| formula | space group | case | method | remark | computed electronic band gap [eV] |
|---|---|---|---|---|---|
| Cu2GaAlSe2S2 | P1, triclinic | - | DFT (LDA) | - | 0.91 |
| AuSn2Sb | C2/m, monoclinic | - | optB86b-vdW | - | 0.00 |
| InGa4P5 | R3m | - | DFT-HSE06 | - | 1.98 |
| Rh5Pt | P4/mmm | on the lattice of Pd5Pt | DFT-HSE06 | doubtful: it relaxed to a cell whose proportions differ from the given one's by over 8% | 0.00 |